First-principles data

r2SCAN+SOC run on Lu4AuCu2Ga (R-3m) finished: density of electronic states g(E) within roughly 0.2 eV on either side of the Fermi level = 0.542 states/eV per atom
DFT (r2SCAN) run on hexagonal USb (P63/mmc, #194), starting from the wurtzite structure (remark: doubtful; without LO-TO splitting) finished: maximum zone-center phonon frequency (no LO-TO splitting) = 144 cm-1